Computed values

According to LC-ωPBE-D3(BJ)/SMD//B3LYP-D4, the InCl2(H2O)-SbH2 + H2O2 reaction in water (In–Sb bond oxidation, cluster model of InSb) (stepwise oxidation mechanism, 3 additional explicit waters, etchant concentration 1 mol/L) (remark: this method missed its lab check; the change with temperature is unreliable; B3LYP-D4 and ωB97M-V disagree, so the saddle may be misplaced; the metal has fewer neighbors than in many solids, so may react far more easily than its film; the metal may hold too few waters; ωB97M-V's barriers on metals are below measured ones) has a log10 of the Eyring rate constant per bond (s⁻¹) at 80 °C and 1 M etchant of -9.0.